| compound | space group | system | experiment | theory | result |
|---|---|---|---|---|---|
| tetragonal LiRh2Si2 | P4/mbm | conduction electrons | - | HSE06 + spin-orbit coupling | thermopower S with 1e+18 carriers/cm³ at 900 K 3 μV K⁻¹; thermopower S with 1e+19 carriers/cm³ at 900 K 3 μV K⁻¹; thermopower S with 1e+20 carriers/cm³ at 900 K 2 μV K⁻¹; thermopower S with 1e+21 carriers/cm³ at 900 K 0 μV K⁻¹ |
| 6H-ZnS | P63mc | at 300 K | ZnS (cubic, F-43m): thermal conductivity 27 W/(m K) (single crystal, undoped); ZnS (wurtzite, P63mc): thermal conductivity 27 W/(m K) (in the basal plane) | r²SCAN | a-axis phonon thermal conductivity κ_ph 32 W/m-K; lattice thermal conductivity along the b axis 32 W/m-K; lattice thermal conductivity κ_l in the c direction 28 W/m-K |